Calculated properties

- wurtzite AlN in P63mc, S on N's site next to Zn on Al's site, charge +1, spin 1/2, about Cs symmetry, nucleus: S with 3 Al at 2.19 to 2.27 Å and 1 Zn at 2.23 Å, part of the defect, 3.22 Å from the atom with the most spin: HSE quadrupole coupling eQVzz/h of ³³S -3.81 MHz, field-gradient asymmetry η 0.08, net spin on the atom (in its Voronoi cell) 0.045 electrons, net s spin on the atom (in its PAW sphere) 0.001 electrons, net p spin on the atom (in its PAW sphere) 0.033 electrons
- 4H-silicon carbide, S–C complex (S_C–C_Si), 4H polytype, charge +1, spin 1/2, on the hexagonal site of C and the quasi-cubic site of Si, about Cs symmetry, nucleus: S with 3 Si at 2.13 to 2.15 Å, part of the defect, 2.45 Å from the atom with the most spin: r²SCAN on HSE06 geometries quadrupole coupling eQVzz/h of ³³S 15.1 MHz, net spin on the atom (in its Voronoi cell) 0.042 electrons
- diamond-cubic Ge in Fd-3m, In on Ge's site next to S on Ge's site, at the measured lattice, charge 0, spin 1/2, about C3v symmetry, nucleus: S with 3 Ge at 2.47 to 2.48 Å and 1 In at 2.65 Å, part of the defect, 2.47 Å from the atom with the most spin: HSE (remark: the cell is far too small for this state; sensitive to the k-mesh) quadrupole coupling eQVzz/h of ³³S 12.9 MHz, field-gradient asymmetry η 0.00, net spin on the atom (in its Voronoi cell) 0.053 electrons, net s spin on the atom (in its PAW sphere) 0.048 electrons, net p spin on the atom (in its PAW sphere) -0.012 electrons, net d spin on the atom (in its PAW sphere) 0.004 electrons
- sapphire (aluminum oxide), S replacing O (S_O), charge +1, spin 1/2, about C2 symmetry, nucleus: S with 4 Al at 2.13 to 2.28 Å, part of the defect and with the most spin: PBEsol on HSE06 geometries (remark: this charge is never the stable one) quadrupole coupling eQVzz/h of ³³S -34.0 MHz, net spin on the atom (in its Voronoi cell) 0.540 electrons
- low quartz (silicon dioxide), S–Hf complex (S_O–Hf_Si), charge -1, spin 1/2, about C1 symmetry, nucleus: S with 1 Si at 2.06 Å and 1 Hf at 2.42 Å, part of the defect, 2.42 Å from the atom with the most spin: r²SCAN on HSE06 geometries (remark: this charge is never the stable one) quadrupole coupling eQVzz/h of ³³S -14.1 MHz, net spin on the atom (in its Voronoi cell) 0.117 electrons